Computed values

Within r2SCAN, hcp zinc [P63/mmc] is found to have a net magnetization of 0.00 Bohr magnetons per atom.
germanium containing 10^18.65 aluminum atoms per cm³, grown in a 10^−1.5 bar hydrogen atmosphere at 900 °C and then heat-treated at 725 °C was studied in VASP (PBEsol with hybrid band edges) (remark: an upper limit), where its base-10 logarithm of the compensating charge per cubic centimeter equals 12.
β-PrZnPO [R-3m] was studied in r2SCAN, where its enthalpy of formation equals -2.00 eV per atom.
the (100) A15 Ta3Sn surface was studied in r2SCAN, where its WF equals 4.03 eV.
the (001) Sb3 Sn1 Th1 surface [P4/nmm] was studied in r²SCAN+rVV10, where its surface energy σ equals 0.43 J m-2.
Mn1 Nb1 O6 Sr2 [I4/m] was studied in r2SCAN, where its ρ equals 5.58 g/cm3, its energy relative to competing phases equals -20 meV/atom and its cohesive energy per atom equals 6.00 eV per atom.
Within r2SCAN, Ho1 Ni1 Te2 [P-3m1] is found to have a cell volume per atom of 27.2 A^3/atom.
A neutral O vacancy in wurtzite CoO [P63mc] was studied in r²SCAN+U, where its ΔM_tot per vacancy equals 0.00 μ_B.